compound & space group & functional & harmonic mean of the directional hole effective masses [m0] & isotropic shear modulus μ (Hill approximation) [GPa] & VRH Young's modulus [GPa] & excess enthalpy over a mechanical mixture of Pmc21 Ga2PSb and Pmc21 Ga2PAs [meV atom⁻¹] & polycrystalline Poisson's ratio ν (Hill average) & Vickers hardness (empirical model) [GPa] \\
\hline
Ga4P2SbAs & Pm & DFT (r2SCAN) & 0.184 & 46.87 & 115.8 & 15.79 & 0.235 & 7.077 \\